Computed values

compound & space group & case & functional & remark & result \\
\hline
gas-phase reaction GaH2(nPr) → GaH3 + propene & - & - & r²SCAN-D4//PBE0-D3(BJ) & the same calculation in ωB97M-V missed its lab check; the saddle lies below the separated products & one-step activation enthalpy at 298 K 102.7 kJ/mol \\
ZnO & P6$_3$mc, hexagonal & Sc_Zn at the PSF on the (11-20) plane, with a shift of 1/2[1-101], charge +1 & HSE06 on r²SCAN geometries & not checked against measurements & E$_{seg}$ at the site nearest the fault plane, negative for binding 0.011 eV; minimum segregation energy among sites near the fault, negative if attractive -0.049 eV \\
bare α-quartz SiO2(0001), closed by siloxane bridges & - & reaction Hf(NEtMe)4 → Hf(NEtMe)3* + NEtMe* (dissociative adsorption), 1.44 nm² cell & rev-vdW-DF2//r²SCAN+rVV10 & not checked against measurements & reactant adsorption energy (negative if bound) -0.67 eV; energy change from the separated reactants to the product, at the best site located 2.21 eV \\
one In atom on free-standing monolayer 1H-WSe2 with O in place of one Se of the upper face & - & where it lands from below & r²SCAN+rVV10 & the spin state depends on the k-mesh & Hirshfeld spin population of In, N↑ − N↓ 0.02 μ_B; total spin moment M$_{tot}$ 1 μ_B \\
wurtzite AlN & P6$_3$mc, hexagonal & Co$_{\mathrm{Al}}$, charge -1, 3 unpaired electrons, no free-carrier scattering, 1e20 defects/cm³, averaged over directions & r²SCAN + T-matrix and Boltzmann transport & this method missed its lab check on dopants that give free carriers; the defect's scattering is probably a little low; leaves out scattering by the defect's spin or reorientation & reduction in lattice thermal conductivity at 300 K 51 %; 300 K thermal resistivity rise due to defects 3.0 m K/kW \\
fcc Ir(111) / one sheet of graphene / fcc Ir(111) junction & - & listed from the bottom up, matched at 13:16:13 surface cells, strained by up to 0.2%, each crystal's close-packed rows turned from the last one's by 14° then 14°, the two leads aligned, taking the sheet's zigzag rows & PBEsol with spin–orbit coupling + Landauer transport & the same calculation in r2SCAN missed its lab check on sharp joins of pure metals; an idealized interface; a layer is distorted or partly rebuilt; a lower structure may exist & Sharvin-corrected specific resistance 2.10 fΩ m²; 1 − T̄ (T̄ = mean electron transmission probability) 79.2 %; Landauer conductance per unit area 0.3778 ×10¹⁵ S/m² \\
amorphous In-Ga-Zn oxide (In:Ga:Zn = 2:2:1) & - & O atom (bonded to 2 In and 1 Ga; 2.74 Å from the defect) at interstitial H (charge -1; as H on metal; nearest metals Zn at 1.8 Å, In at 1.8 Å, Ga at 2.5 Å, Ga at 3.1 Å and In at 3.2 Å) & HSE06 on r²SCAN geometries & such values missed their lab check; a learned potential made the glass; usually not the lowest form at this charge & C_Q (e²qQ/h) of ¹⁷O 4.91 MHz \\
neutral C atom interacting with a neutral Si atom in vacuum & - & lowest electronic state found, relative to the separate atoms & scalar-relativistic ωB97M-V & not checked against measurements & interaction potential at an internuclear distance of 0.3 Å 918.3 eV; interaction potential at an internuclear distance of 0.35 Å 639.8 eV; interaction potential at an internuclear distance of 0.4 Å 454.0 eV; interaction potential at an internuclear distance of 0.45 Å 328.3 eV; interaction potential at an internuclear distance of 0.5 Å 242.1 eV; interaction potential at an internuclear distance of 0.6 Å 139.4 eV \\
an O vacancy near the interface of monoclinic HfO2(001) on amorphous SiO2 & - & 4.6 Å into the amorphous SiO2 from interface 2, at a site bonded to 2 Si & TASK & one site in one model; a metastable level in HSE06; not converged with the cell's size; the same calculation in HSE06 missed its lab check & ε(+2/+1) − E$_{VBM}$ (monoclinic HfO$_2$) 2.33 eV \\
Mn substituting for Al at the RuAl(110)/Ti-terminated TiN(111) coincidence interface & - & one solute atom per 1.64 nm², matched at 13:21 surface cells, rotated by 11.3°, TiN strained by 1.7% and -1.2% & GGA-PBEsol & the same calculation in r2SCAN missed its lab check; an idealized interface, with no sites tried inside the TiN; the conductor would break within itself first & Rice-Wang change in work of separation per solute atom, solute on the RuAl fracture surface (negative if embrittling) -0.07 eV \\
β-Si3N4 & P63/m & interstitial H, charge 0, spin 1/2, about C3h symmetry, nucleus: Si with 4 N at 1.73 to 1.74 Å, 2.68 Å from the atom with the most spin, mean of 3 alike & HSE & this charge is never the stable one & ∫(ρ↑ − ρ↓) dV over the atom's Voronoi cell -0.001 electrons; N$_p$↑ − N$_p$↓ in the atom's PAW sphere -0.001 electrons; d-projected spin magnetization within the atom's PAW sphere -0.001 electrons \\
Mo/o-Hf$_{0.5}$Zr$_{0.5}$O$_2$/Mo stack in short circuit ((001)-oriented Pca2_1 film, (110)-oriented metal) & - & 6 cation planes thick, ordered alloy, bcc Mo strained to fit the film, abrupt single-domain model, polarization counted from cubic fluorite & LDA on r²SCAN+rVV10 geometries & the same calculation in r2SCAN+rVV10 missed its lab check; the film is so thin that its interfaces distort its middle; includes any change in the interface's bonding & change in electron barrier height on polarisation reversal (pointing away from the electrode minus towards it) 0.14 eV \\
amorphous InGaZnO$_4$ with a surface OH density of 6.9 nm⁻² & - & reaction O-H* + BCl3 → O-BCl2* + HCl (first ligand exchange), 1.16 nm² cell & RPBE//r²SCAN+rVV10 & r2SCAN+rVV10 missed its lab check on barriers; a higher saddle may lie on the way; one patch of a glass that a learned potential made; other bonds change too; the products lie above the transition state; the saddle covers only part of the step & activation energy E$_a$ measured from the adsorbed state 0.43 eV; energy of the transition state with respect to the infinitely separated reactants -0.14 eV; effective barrier with desorption included (largest climb from any state to a later one along the reaction path) 0.43 eV \\
4H-polytype SiC, (000-1) surface with bilayer steps, remaining dangling bonds terminated by H & - & reaction SiH2Cl2(g) → SiH2Cl* + Cl* (dissociative adsorption) at two neighbouring atoms of a step's edge (bare Si and bare Si), 2.62 nm² cell & r²SCAN+rVV10 & not checked against measurements; a structure isn't fully relaxed; its electronic state is in doubt & energy change on going from the separated reactants to the product -3.14 eV \\
an extra Cu atom in amorphous In2O3 & - & mean over cells' lowest sites & r²SCAN & not checked against measurements; a learned potential made the glass; charge or spin leaves the guest in some cells & ε(1+/2+) − E$_v$ 0.86 eV \\
Ta & Im-3m, cubic & freestanding nanowire (growth direction [100], diameter 1.32 nm), 25 atoms per repeat & RPBE on rescaled r²SCAN geometries & functionals differ widely on its moments & maximum magnetic moment per atomic site 0.05 μ_B; algebraically smallest magnetic moment on any atom (largest moment defined as positive) 0.00 μ_B; Σμ_i over all atoms in the 25-atom cell 0.45 μ_B \\
the aqueous equilibrium [TeO(OH)2(H2O)] + Cl⁻ + H2O + H⁺ ⇌ [TeCl(OH)3(H2O)2] & - & - & PBE0-D3(BJ)/SMD//B3LYP-D4 with no outer waters and a literature proton hydration energy & not checked against measurements, and ωB97M-V/SMD's mean absolute error on binding constants is 8.1 log units & log K$_{eq}$ at 25 °C 9.5 \\
amorphous HfO$_2$ with 6.7 OH/nm² & - & reaction O-H* + HfCpCl3 → O-HfCl3* + CpH (HfCpCl3 = trichloro(cyclopentadienyl)hafnium) at a full inhibitor layer of (dimethylamino)trimethylsilane (bound by SiMe3(NMe2) + H* → SiC3H9* + C2H7N; 2.5 per nm²), less one molecule per cell,, 1.19 nm² cell & rev-vdW-DF2//r²SCAN+rVV10 & not checked against measurements; one patch of a glass that a learned potential made & apparent activation energy relative to the separated reactants 0.06 eV; activation barrier relative to the adsorbed state 1.01 eV; ΔE$_{TS}$ = E$_{TS}$(with inhibitor) − E$_{TS}$(without inhibitor), best site on each surface 0.97 eV; adsorbed-product state energy with respect to the isolated reactants -0.34 eV; ΔE$_{rxn}$ (separated reactants → separated products) -0.38 eV \\
CH$_2$CHCHC* → CHCHCHC* + H* on Ir(111) & - & - & harmonic transition-state theory on optB88-vdW//rev-vdW-DF2 & the same calculation in rev-vdW-DF2 missed its lab check on barriers & lg(k$_{fwd}$/s⁻¹) at 200 °C 7.6; lg(k$_{fwd}$/s⁻¹) at 300 °C 8.5; lg(k$_{fwd}$/s⁻¹) at 400 °C 9.2; log10 of the site-normalized backward rate constant in s⁻¹ at unit coverages, 300 °C 7.9 \\
CO_ads → C$_{ads}$ + O_ads on Ru(0001) (O precoverage 11.8 nm⁻²) & - & 1.02 nm² cell & r²SCAN+rVV10//rev-vdW-DF2 & the same calculation in rev-vdW-DF2 missed its lab check on clean surfaces' barriers & E$_a$ from the adsorbed reactant 4.05 eV; transition-state energy relative to the separately adsorbed products 1.76 eV; E$_{TS}$ relative to the gas-phase reactant 2.23 eV; transition-state destabilisation relative to the clean surface, both energies referenced to the gas (positive = less stable) 2.38 eV \\
gas-phase reaction ZnMe2(NMe3) → ZnMe2 + NMe3 & - & - & a collision-limit estimate on ωB97M(2)//PBE0-D3(BJ) & not checked against measurements & log10 of an upper bound on the high-pressure rate constant in s⁻¹ at 200 °C 12.6 \\
aluminum–silicon co-doped tetragonal ZrO$_2$ (P42/nmc), on 6.25% and 3.12% of cation sites respectively, with 1.56% of O sites vacant as compensation & - & stress-free, one quasi-random Zr29Al2SiO63 cell & HSE & the same calculation in r2SCAN+rVV10 missed its lab check; the tetragonal cell is distorted, and is tetragonal only on average; the cell is held, and may deform if free & mean static dielectric constant at fixed strain 36.7; smallest principal static relative permittivity, strain-clamped 20.7; intermediate principal static dielectric constant at constant strain 36.9; largest eigenvalue of the static dielectric tensor at fixed strain 52.4 \\
Lu5NiPb3 & P63/mcm & r2SCAN structure & r²SCAN & - & a-axis ρ₀λ figure of merit in the constant-mean-free-path approximation 30.4 ×10⁻¹⁶ Ω m²; ρ₀λ product along c (constant mean free path approximation) 16.3 ×10⁻¹⁶ Ω m²; resistivity-mean free path product ρλ in the constant-λ approximation (from the orientationally averaged conductivity) 23.6 ×10⁻¹⁶ Ω m² \\
amorphous In-Ga-Zn oxide (In:Ga:Zn = 4:2:3) & - & O atom (bonded to 1 In, 2 Ga and 1 Zn; 2.81 Å from the defect) at an O vacancy holding two H (charge +2; as one H on metal and a hydroxyl; the missing O was bonded to 1 In, 1 Ga and 2 Zn; nearest metals Ga at 1.8 Å, Zn at 2.1 Å, In at 2.5 Å, Zn at 2.9 Å and Zn at 3.5 Å) & LAK on r²SCAN geometries & such values missed their lab check; a learned potential made the glass & C_Q (e²qQ/h) of ¹⁷O 3.91 MHz \\